First-principles data

(0001)-oriented 4H-Ag surface, 16.5 Å thick film
functional: DFT-PBEsol
WF: 4.57 eV
expt.: Ag (Fm-3m): work function = 4.31 eV (zero-temperature intercept of linear fit in T)

VSnS4 (#12), 2D sheet, 1-layer slab
functional: DFT (LDA)
remark: doubtful: the cells may differ in a second way, such as a distortion that only some of them made, so their differences needn't come from the stated change
WF: 6.25 eV

(100)-oriented ZrTiGe2Si2 surface (#5), 8.7 Å thick film
functional: DFT (r2SCAN)
WF: 4.04 eV

rock-salt VC (Fm-3m), (001) surface, 4.1 Å film
functional: WC
WF: 4.01 eV
expt.: VC (Fm-3m): work function = 3.85 eV (298 K)

ZrNCl, neutral N vacancy in a sheet, 24-atom cell
functional: revTPSS
remark: doubtful
WF: 4.49 eV

(100)-oriented SrSnP surface (#129), 8.6 Å thick film
functional: DFT (r2SCAN)
WF: 3.34 eV

(10-10)-oriented MoSiC2 surface (#186), 10.7 Å thick film
functional: DFT-PBEsol
WF: 4.65 eV

SrFe2As2, (101)-cut slab, approximately 8 Å thick, with Bi on the outermost As sites
functional: DFT (LDA)
WF: 4.40 eV

Pt2GeSi, (010)-cut slab, thickness ≈ 12 Å, indices referred to the ordered cell, Sn substituted for the outermost Ge
functional: DFT-PBEsol
WF: 4.52 eV

(110)-oriented Ni2SiGe surface (#26), 8.7 Å thick film
functional: DFT-PBE
WF: 4.63 eV

(010)-oriented ScMnNi2P2 surface (#26), 20.6 Å thick film
functional: DFT (r2SCAN)
remark: doubtful
WF: 3.06 eV

(001)-oriented BaSn surface (#63), 14.2 Å thick film
functional: DFT-PBE
WF: 2.95 eV

FePt (R-3m), (11-20) surface, 9.4 Å film
functional: DFT-PBEsol
WF: 4.70 eV

(11-20)-oriented InGaSbBi surface (#160), 6.8 Å thick film
functional: DFT-PBEsol
WF: 4.45 eV

MoP4 (C2/c), (001) surface, 10.8 Å film
functional: DFT (LDA)
WF: 5.10 eV

InGaSb2 (Cm), (010) surface, 14.1 Å film
functional: AM05
WF: 4.11 eV